DFT results

When Bi-site Te (Te(Bi)) in Bi₄Au₃La₃ (space group I4̄3d, No. 220) is calculated with HSE06, the (+/0) thermodynamic transition level above the valence band edge is 0.77 eV and the (+/0) thermodynamic transition level below the conduction band edge is 0.00 eV. When Si-site Hf (Hf(Si)) in β-silicon nitride is calculated with PBE0, the (0/-) thermodynamic transition level above the valence band edge is 5.12 eV.